Simulation summary

HfBa2S4 in I4/mmm, tetragonal by r²SCAN+rVV10 => phonon contribution to the Helmholtz free energy (T = 50 K) 28 meV per atom, phonon contribution to the Helmholtz free energy (T = 100 K) 23 meV per atom, phonon contribution to the Helmholtz free energy (T = 200 K) -1 meV per atom, phonon contribution to the Helmholtz free energy (T = 298 K) -35 meV per atom, phonon contribution to the Helmholtz free energy (T = 600 K) -183 meV per atom, phonon contribution to the Helmholtz free energy (T = 1000 K) -439 meV per atom
PdZnF6 in R-3, rhombohedral by r²SCAN => phonon contribution to the Helmholtz free energy (T = 50 K) 56 meV per atom, phonon contribution to the Helmholtz free energy (T = 100 K) 54 meV per atom, phonon contribution to the Helmholtz free energy (T = 200 K) 43 meV per atom, phonon contribution to the Helmholtz free energy (T = 298 K) 23 meV per atom, phonon contribution to the Helmholtz free energy (T = 600 K) -75 meV per atom, phonon contribution to the Helmholtz free energy (T = 1000 K) -262 meV per atom